With r2SCAN+D4, we obtain for NRa₂ (P3̄m1, trigonal) an atomic volume of 38.5 Å³/atom. With r2SCAN+rVV10, we obtain for InGaF6 (R-3) a net spin moment of 0.00 μ_B/atom. Calculations on Cu(HSO4)2 (P21/c) with r2SCAN+U+rVV10 yield a formation energy of -1.27 eV per atom. Calculations on Ni₆SbW (P2₁/m, monoclinic) with r²SCAN yield a net spin moment of 0.00 μ_B/atom. With r²SCAN, we obtain for the (102̄) face of B₃Ni₄ (P2₁/c, monoclinic) (no spin) an electron work function of 5.01 eV. With r2SCANh, we obtain for AuGe₈Sc₁₅Se₃₂ (C2/m, monoclinic) a theoretical density of 4.61 g/cm^3 and a decomposition energy (negative if stable) of 109 meV/atom. Calculations on Al₂₀Cu₄S₃₁Te (R3m, rhombohedral) with derived from HSE06, and from the study of doping limits (r2SCAN+rVV10, against HSE06's band edges) yield an energy difference between the n-type and p-type doping limits of 0.78 eV. With r²SCAN, we obtain for the (101) face of O₃TiTl₂ (Pnma, orthorhombic) a valence band maximum below the vacuum level of 4.78 eV. Calculations on ZnMo2O7 (Pa-3) with r²SCAN yield a bulk modulus B0 of 29 GPa. Calculations on the (211) face of Pt (platinum) (Fm3̄m, cubic) with r²SCAN yield an electron work function of 5.61 eV. As measured, Pt (Fm-3m) has a work function of 5.3 eV (electrode metal). Calculations on CoPt7 (Fm-3m) with r²SCAN yield a maximum local magnetic moment of 2.37 Bohr magnetons, a net magnetization of 0.46 T, an unsigned degree of spin polarisation at EF of 16 % and an E(lowest non-FM order) − E(FM) of 45 meV per magnetic atom. Calculations on interstitial H in W4BeB4 (Cmcm) with r²SCAN yield a single-atom hydrogen binding energy in the host of -1.65 eV, a relaxation volume of one H interstitial of 2.9 Å3 and a H-induced change in net cell magnetic moment (one atom added) of 0.00 Bohr magnetons. With r2SCAN+U, we obtain for Ca₂Cu₆FeO₂₄Pt₇ (P1̄, triclinic) (remark: the magnetic order is undecided) a net spin moment of 0.02 μ_B/atom. Calculations on GaSbO₄ (gallium antimonate) (P2₁/c, monoclinic) with r2SCAN+rVV10 yield a net spin moment of 0.00 μ_B/atom. With r²SCAN, we obtain for the (101) face of HfAs₂ (hafnium diarsenide) (Pnma, orthorhombic) a surface energy σ of 1.12 J m⁻². Calculations on the (0001) surface of CsScZr2N4 (P63/mmc) with r2SCAN+rVV10 (remark: may be polar) yield a surface energy σ of 2.02 J m⁻².